Simulation summary

| crystal | space group | system | functional | remark | typical nearest-neighbour Mo–Mo separation [angstrom] | typical nearest-neighbor distance from Mo to Si [angstrom] | typical nearest-neighbour Si–Si separation [angstrom] |
|---|---|---|---|---|---|---|---|
| MoSi2 | I4/mmm | randomly placed Mo atoms on Si sites, 12.2 per 100 lattice sites, or 18% of the Si sites, begun with parallel moments | DFT-PBEsol | a cell changed shape, which a film might not allow; relaxed without spin | 2.66 | 2.55 | 2.61 |